First-principles data

Q: What does r2SCAN+U give for FeOF (iron oxyfluoride) in Pmn2₁?
A: The average QTAIM atomic volume of Fe is 7.7 Å³, the average QTAIM atomic volume of O is 12.9 Å³ and the average QTAIM atomic volume of F is 12.6 Å³.

Q: What does r2SCAN give for BiIrS2 in R-3m?
A: The average QTAIM atomic volume of Bi is 32.6 Å³, the average QTAIM atomic volume of Ir is 15.7 Å³ and the average QTAIM atomic volume of S is 20.2 Å³.

Q: What does r2SCAN+rVV10 give for LiSr₂CeTe₄ in P2/m?
A: The average QTAIM atomic volume of Li is 4.7 Å³, the average QTAIM atomic volume of Sr is 20.3 Å³, the average QTAIM atomic volume of Ce is 22.8 Å³ and the average QTAIM atomic volume of Te is 51.3 Å³.

Task: estimate the r2SCAN result for Co₂Ir₃Pt₂ in Cmmm.
Answer: average QTAIM atomic volume of Co 9.7 Å³, average QTAIM atomic volume of Ir 14.7 Å³ and average QTAIM atomic volume of Pt 16.8 Å³

Task: estimate the r2SCAN result for Sc₂CrAgC in P4/mmm.
Answer: average QTAIM atomic volume of Sc 11.2 Å³, average QTAIM atomic volume of Cr 15.3 Å³, average QTAIM atomic volume of Ag 29.4 Å³ and average QTAIM atomic volume of C 15.0 Å³

Task: estimate the r2SCAN result for Rb₂BaP₂O₇ in R32.
Answer: average QTAIM atomic volume of Rb 27.1 Å³, average QTAIM atomic volume of Ba 26.4 Å³, average QTAIM atomic volume of P 2.9 Å³ and average QTAIM atomic volume of O 18.6 Å³

Q: What does r2SCAN give for beta-hafnium?
A: The average QTAIM atomic volume of Hf is 22.2 Å³.

Q: What does r2SCAN give for LuMn2Si2 in I4/mmm?
A: The average QTAIM atomic volume of Lu is 14.1 Å³, the average QTAIM atomic volume of Mn is 12.9 Å³ and the average QTAIM atomic volume of Si is 18.1 Å³.

Task: estimate the r2SCAN result for TaFe₄ in I4/m.
Answer: average QTAIM atomic volume of Ta 14.3 Å³ and average QTAIM atomic volume of Fe 12.4 Å³

Task: estimate the r2SCAN result for IrIn in C2/m.
Answer: average QTAIM atomic volume of Ir 20.1 Å³ and average QTAIM atomic volume of In 16.3 Å³

Q: What does r2SCAN give for CrNi₉Zn₂ in P4/mmm?
A: The average QTAIM atomic volume of Cr is 9.6 Å³, the average QTAIM atomic volume of Ni is 11.2 Å³ and the average QTAIM atomic volume of Zn is 10.4 Å³.

Task: estimate the r2SCAN result for CsBi(SO4)2 in R-3.
Answer: average QTAIM atomic volume of Cs 36.3 Å³, average QTAIM atomic volume of Bi 17.8 Å³, average QTAIM atomic volume of S 3.6 Å³ and average QTAIM atomic volume of O 17.0 Å³